DFT results

Formula, Case, Method, Remark, Nuclear quadrupole coupling constant C_Q of ¹⁷O [MHz]
a-InGaZnO4 (cooling rate 270 K/ps), "O atom (bonded to 2 In and 1 Ga; 3.67 Å from the defect) at an O vacancy (charge +2; the missing O was bonded to 1 In and 3 Zn; nearest metals Zn at 1.9 Å, Zn at 2.1 Å, In at 2.6 Å, Zn at 2.9 Å and Ga at 3.3 Å)", HSE06 on r2SCAN geometries, such values missed their lab check; a learned potential made the glass; includes a lasting rearrangement of the glass, 4.64